Ag8Al3 in C2/m, neutral Ag vacancy (site 2 of 4), 33-atom cell, Al-rich; hybrid DFT (HSE06) (remark: doubtful: it includes the strain energy of another functional's geometry); defect formation energy: 0.65 eV